Computed values

r2SCAN+SOC gives Ba₂UMnS₆ (#225) (+1% uniaxial strain along [110]) a magnetic moment per atom of 0.5 Bohr magnetons per atom.
HSE12s predicts that Sc₂MnCdC (#123) has a magnetic moment per atom of 0.0 Bohr magnetons per atom.
DFT-PBEsol predicts that NbMnPt4Al2 (P4/mmm) (on the lattice of CrMnPt4Al2) has a magnetic moment per atom of 0.0 Bohr magnetons per atom.
DFT-r2SCAN gives Fe₈GaN₄ (#87) a magnetic moment per atom of 0.8 Bohr magnetons per atom.
DFT-r2SCAN gives Sn₃CoNi₁₂ (#123) a magnetic moment per atom of 0.3 Bohr magnetons per atom.
DFT-PBEsol gives CrS (P63/mmc) (remark: not the ground state) a magnetic moment per atom of 1.2 Bohr magnetons per atom.
OFR2 gives FePdS₂ (#187) a magnetic moment per atom of 0.4 Bohr magnetons per atom.
BEEF-vdW predicts that Ba2CoZnO2S2 (P3m1) has a magnetic moment per atom of 0.4 Bohr magnetons per atom.
DFT-PBEsol gives Mn₃Pt (#221) (spins up-up-down) a magnetic moment per atom of 0.3 Bohr magnetons per atom.
DFT-PBEsol predicts that α-Sr2VO4 (I4/mmm) (-1.5% biaxial strain in the (001) plane) has a magnetic moment per atom of 0.1 Bohr magnetons per atom.
MS1 gives GdCN2F (Cmcm) a magnetic moment per atom of 1.4 Bohr magnetons per atom.
DFT-HSE06 gives Mn₅Al₆ (#71) a magnetic moment per atom of 1.7 Bohr magnetons per atom.
DFT-PBEsol predicts that WCrSe₆ (#129) has a magnetic moment per atom of 0.1 Bohr magnetons per atom.
DFT-r2SCAN gives MnGa2Se4 (I-4) (spins parallel) a magnetic moment per atom of 0.7 Bohr magnetons per atom.
DFT (LDA) predicts that SrPdFeAl₅ (#44) has a magnetic moment per atom of 0.1 Bohr magnetons per atom.
BLYP gives CoCu₂ (#164) a magnetic moment per atom of 0.5 Bohr magnetons per atom.
r2SCAN+rVV10 gives Fe₂Pd₃Ni₃ (#47) (-3% biaxial strain in the (001) plane) a magnetic moment per atom of 1.2 Bohr magnetons per atom.
SOGGA gives CrMnSe₄ (#12) a magnetic moment per atom of 0.9 Bohr magnetons per atom.
DFT-r2SCAN gives CrCu3 (I4/mmm) (on the lattice of CrAu3) a magnetic moment per atom of 0.0 Bohr magnetons per atom.
rMS-RPBEl predicts that EuNiSnGe₂ (#107) (on the lattice of CaNiSnGe2) has a magnetic moment per atom of 1.4 Bohr magnetons per atom.
MVS predicts that CoPt₂Zn (#99) has a magnetic moment per atom of 0.5 Bohr magnetons per atom.
DFT-HSE06 predicts that FeCo₂PtN (#123) (at 6 GPa) has a magnetic moment per atom of 1.4 Bohr magnetons per atom.
DFT (LDA) gives Ti3Au5 (P4/mmm) a magnetic moment per atom of 0.0 Bohr magnetons per atom.
N12 predicts that NpBr₃ (#176) has a magnetic moment per atom of 1.0 Bohr magnetons per atom.
r2SCAN+D3(BJ) predicts that VSe₂ (#186) (on the lattice of TaSe2) has a magnetic moment per atom of 0.3 Bohr magnetons per atom.
MS0 predicts that Ag₂Sb₂MnSe₆ (#12) (on the lattice of Ag2Sb2MnS6) has a magnetic moment per atom of 0.4 Bohr magnetons per atom.
r2SCAN+rVV10 predicts that CrTeBr (#12) has a magnetic moment per atom of 1.0 Bohr magnetons per atom.
DFT-PBEsol gives Fe₂As₂N₃Br₃ (#1) a magnetic moment per atom of 0.0 Bohr magnetons per atom.
DFT-PBEsol gives FeAgO₄ (#82) (+1.6% biaxial strain in the (100) plane, other dimensions held) a magnetic moment per atom of 0.2 Bohr magnetons per atom.
DFT-r2SCAN predicts that GdAgO₂ (#194) has a magnetic moment per atom of 1.8 Bohr magnetons per atom.
vdW-DF-cx predicts that Fe₂MnPd (#225) (at 15 GPa) has a magnetic moment per atom of 1.7 Bohr magnetons per atom.
PBEsol+SOC gives Ba₂RuFeO₆ (#225) a magnetic moment per atom of 0.5 Bohr magnetons per atom.